First-principles data

With r2SCAN+rVV10 with HSE06 band edges, we obtain for a Pnma BaCO3(001)/P63mc ZnO(10-10) junction a valence offset (film less substrate) of -1.70 eV and a conduction offset (film less substrate) of 2.04 eV. Calculations on Pbcn W2C(111) on P4/nmm Ba2OTe(001) with r2SCAN+rVV10 (remark: this method failed a lab check: work of separation) yield a work of separation of 1.18 J/m². With r2SCAN+rVV10 with HSE06 band edges, we obtain for a MoS2/GeS heterobilayer an electron barrier from the lower sheet into the upper of -0.984 eV. With r2SCAN+rVV10, we obtain for R-3m RbLuS2(0001) on a P4/nmm BaHfN2(001) substrate a work of separation of 0.280 J/m², a shortest distance across of 2.85 Å and an interface dipole of -0.816 eV. Calculations on zircon ScVO4 with r2SCAN meta-GGA yield a net magnetic moment of 0.00 μB per atom. Calculations on Pbca ZnAs(001) on P42/mnm SnO2(101) with r2SCAN+rVV10 yield a work of separation of 1.07 J/m², a shortest distance across of 1.82 Å and an interface dipole of -0.802 eV. With r2SCAN+rVV10, we obtain for I4/mmm In(101) on a P63/mmc Tm(10-10) substrate, lattice match 2 a work of separation of 2.30 J/m², a shortest distance across of 3.07 Å and a contact potential of 0.386 eV. Calculations on the RuAl(110)–β-YF3-type YF3(001) interface with r2SCAN+rVV10 yield a spacing of 1.97 Å. Calculations on the AlP0.1875As0.8125/Al0.5625Ga0.4375As0.8125P0.1875 heterojunction on a (001) In0.125Ga0.875As substrate with HSE06+SOC yield an electron barrier from the first layer into the second of 0.202 eV, a hole barrier from the first layer into the second of -0.260 eV, a theoretical first layer's gap of 1.88 eV and a theoretical second layer's gap of 1.82 eV. Calculations on monolayer α-In2Se3 (tetrahedral In down) on HfTe2 with r2SCAN+rVV10 yield a unrelaxed work of separation of 0.263 J/m², a spacing of 3.32 Å, a work function of the contact of 4.88 eV and a change of vacuum level on adding the sheet of 1.36 eV. With r2SCAN+rVV10, we obtain for Cmcm SrSn(010) on Pm-3m Ti3AlN(111) a work of separation of 1.57 J/m², a shortest distance across of 2.92 Å and a contact potential of -2.60 eV. With r2SCAN+rVV10, we obtain for Im-3m Li(100) on an I4/mmm ZrAl3(001) substrate a work of separation of 2.08 J/m², a shortest distance across of 2.66 Å and a contact potential of -1.23 eV. With r2SCAN+rVV10 with HSE06 band edges, we obtain for Cmcm Ca3VN3(010) on Fd-3m Si(111) a valence offset (film less substrate) of -0.663 eV and a conduction offset (film less substrate) of 0.129 eV. Calculations on a C2/c BiO2(100)/Cmcm Ta3N5(110) junction with r2SCAN+rVV10 with HSE06 band edges yield a valence offset (film less substrate) of -1.56 eV and a conduction offset (film less substrate) of -1.48 eV. With r2SCAN+rVV10 with HSE06 band edges, we obtain for a Fm-3m NdSe(100) contact on Imma BaPbO3(100) (remark: this method failed a lab check: a barrier's change between two metals on one substrate; 4f levels left out) an electron barrier of -1.31 eV and a hole barrier of 1.83 eV. Calculations on Fm-3m Au(111) on an I4/mmm RbAgO(101) substrate with r2SCAN+rVV10 yield a shortest distance across of 2.19 Å and an interface dipole of 3.21 eV.